crystal & system & functional & remark & result \\
\hline
polar orthorhombic (Pca21) Hf0.5Zr0.5O2 with Y on 6.25% of the cation sites and P on 6.25% of the cation sites & stress-free, one quasi-random Hf14Zr14Y2P2O64 cell & r2SCAN+rVV10 & - & average Born effective charge of Y 4.00 e; average Born effective charge of Hf 5.19 e; average Born effective charge of Zr 5.29 e; average Born effective charge of P 4.04 e; average Born effective charge of O -2.54 e \\
polar orthorhombic (Pca21) HfO2 with Y on 6.25% of the cation sites and W on 3.12% of the cation sites & stress-free, one quasi-random Hf29Y2WO64 cell & r2SCAN+rVV10 & - & average Born effective charge of Y 4.01 e; average Born effective charge of Hf 5.22 e; average Born effective charge of W 6.62 e; average Born effective charge of O -2.59 e \\
t-phase ZrO2 (P42/nmc) doped with 6.25% Y (cation-site basis) and 3.12% Cl (anion-site basis) & stress-free, one quasi-random Zr30Y2O62Cl2 cell & r2SCAN+rVV10 & the tetragonal cell is distorted, and is tetragonal only on average & average Born effective charge of Y 3.95 e; average Born effective charge of Zr 5.39 e; average Born effective charge of O -2.70 e; average Born effective charge of Cl -1.21 e \\